* H-covered Si(110), reaction Cl(g) + H* → HCl(g) (abstraction by a radical) at a surface Si atom, 1.25 nm² cell: RPBE//r2SCAN+rVV10 (remark: r2SCAN+rVV10 missed its lab check on barriers; no saddle was found) E_a,overall incl. desorption (largest energy increase from any state to a later one) 0.02 eV
* the Si-terminated fluorite CoSi2(111) / C54 TiSi2(001) junction, listed from the bottom up, matched at 7:4 surface cells, strained by up to 2.3%, each crystal's close-packed rows turned from the last one's by 10°, with a the shortest axis and c the longest: PBEsol + Landauer transport (remark: the same calculation in r2SCAN missed its lab check on sharp joins of pure metals; an idealized interface) specific resistance 2.18 fΩ m², mean electron reflection coefficient for incidence from the bottom CoSi2 layer 68.5 %, R̄ for electrons incident from the upper TiSi2 48.2 %, Landauer conductance divided by cross-sectional area 0.2673 ×10¹⁵ S/m²
* CrOF4 → CrOF3 + F (gas phase): PBE0-D3(BJ)//ωB97X-D3(BJ) (remark: not checked against measurements; the double hybrid and the other functionals disagree) bond dissociation energy (BDE) at 0 K 1.50 eV
* thermal ALD of Ru on Ru(0001) using Ru(acac)2(CO)2 and HCOOH, doses: 10 Pa for 2 s then 100 Pa for 10 s, with 5 s purges, acac: acetylacetonate: a mean-field microkinetic model on r2SCAN+rVV10//rev-vdW-DF2 (worse than guessing on published processes) (remark: this model missed its lab check; the model has no sink for the precursor's carbon, so any that stays limits growth; no sign that the precursor is stable) high-temperature end of the ALD window for a scan from 50 to 400 °C 400 °C
* the reaction Rh(cyclo[CH2CH2CHCHCH2CHCHCH])(acac)* → Rh(acac)* + cyclo[CH2CH2CHCHCH2CHCHCH]* on Rh(211), acac: acetylacetonate: rev-vdW-DF2 (remark: this method puts whole depositions too far uphill) reaction energy with each species adsorbed separately -0.22 eV
* clean TiN(100) surface, reaction RuO4 → RuO4* (between the inhibitors) at a full inhibitor layer of benzotriazole (bound by benzotriazole → C6H4N3* + ½ H2; 5.0 per nm²), 1.78 nm² cell: rev-vdW-DF2//r2SCAN+rVV10 (remark: not checked against measurements; the adsorbed precursor is ionized, so this holds only at about one per cell; the top may be a constrained point on the way into the layer) activation barrier from the adsorbed state 3.13 eV
* gaseous Ge(SH)4, name: tetrakis(sulfanyl)germane: ωB97X-D3(BJ) r(Ge-S) (center to ligand) 2.200 Å, smallest S–Ge–S bond angle 102 °, largest S–Ge–S bond angle 113 °
* zinc-blende Ge0.5Si0.5, iron interstitial (Fe_i): DD-RSH-CAM (remark: a lower state may be missing; a less sure level; may be too deep; less sure for a partly filled d or f shell; this method missed its lab check) (+/0) CTL above the VBM 0.95 eV, (+/0) CTL below the CBM 0.06 eV
* surface reaction Al(CH3)3Cl(ads) + CoCl(ads) → Al(CH3)2Cl(ads) + Co(CH3)Cl(ads) on Al/Co-terminated CoAl(110): rev-vdW-DF2 (remark: this method missed its lab check; the program warned about an electronic state; the path may rise further; only an estimate, as no saddle converged) E_a relative to separately adsorbed reactants 0.77 eV
* gaseous SiH2(OtBu)⁺, singlet, cation of: (tert-butoxo)dihydridosilicon: ωB97X-D3(BJ) zero-point energy correction 3.910 eV
* monoclinic HfO2 (P21/c), Zr on Hf's site: r2SCAN with HSE06 band edges (remark: less sure for a partly filled d or f shell; a charge may not be stable; the host's gap may be too narrow) (−/2−) CTL above the VBM 5.63 eV, (−/2−) CTL below the CBM 0.05 eV
* gaseous BrNO, name: nitrosyl bromide: B2GP-PLYP-D3(BJ)//ωB97X-D3(BJ) (remark: not checked against measurements) IP_vert 10.56 eV, IE_ad 9.87 eV, vertical electron affinity 1.36 eV, AEA to a weakly bound anionic complex of fragments 2.33 eV
* Ir(111), with a quarter layer of O in fcc hollows (2×2), surface Ir atom (bonded to 9 Ir, and to I of the adsorbate; 1.2 Å below the adsorbate-free surface's top heavy atom; one of 2 alike) beside reacted SiH2I2 (split into HISi (on Ir and O), OH (with O from the slab, with no bond to the surface) and I (on Ir)), coverage 0.98 per nm²: r2SCAN ΔSCF on r2SCAN+rVV10 geometries (remark: its lab check passed, but had no case like this; other products may be lower) Ir 4f7/2 core-level binding energy relative to E_F (calibrated against one experimental peak) 60.31 eV, Ir 4f7/2 binding energy shift relative to the substrate peak -0.50 eV, initial-state term of ΔE_B(Ir 4f7/2) relative to the substrate line -0.51 eV, final-state relaxation term in BE(Ir 4f7/2) − BE(substrate Ir 4f7/2) 0.01 eV
* GaN (P63mc) with Sn on 6.25% of the Ga sites (2.7×10²¹ cm⁻³), periodic array of neutral dopants, at the undoped r2SCAN lattice, no spin-orbit coupling: HSE06 on r2SCAN geometries (remark: this method missed its lab check) calculated bandgap shift upon doping, measured between the host-like band edges -0.468 eV
* the reaction MoO2F2* → MoO2F* + F* on Mo(321): optB88-vdW//rev-vdW-DF2 (remark: this method puts whole depositions too far uphill) reaction energy with each species adsorbed separately -0.67 eV
* polar orthorhombic (Pca21) ZrO2 with In on 6.25% of the cation sites and Ta on 6.25% of the cation sites, stress-free, one quasi-random Zr28In2Ta2O64 cell: HSE06 ε_r^S (static, mean) 24.9, low-frequency dielectric constant along [100], the long axis, at constant strain 20.9, ε_b at fixed strain (static) 27.2, ε_c at fixed strain (static, polar axis) 26.7